r²SCAN+rVV10 gives Cl38 F1 H1 K8 Sn8 Sr8 (P1) an enthalpy of formation of -2.12 eV/atom.